bare Si(100) in the p(2×2) buckled-dimer reconstruction, surface Si atom (bonded to 3 Si, and to S of the adsorbate; 0.5 Å below the adsorbate-free surface's top heavy atom; one of 2 alike) beside adsorbed atomic S, areal coverage of 0.85 per square nanometer by PBEsol ΔSCF on r2SCAN+rVV10 geometries (remark: its lab check passed, but had no case like this) → silicon 2p3/2 ionisation energy referred to the adsorbate-free surface's vacuum level after calibration against a single measured line 104.49 eV, EB(Si 2p3/2) − EB(substrate Si 2p3/2) 0.15 eV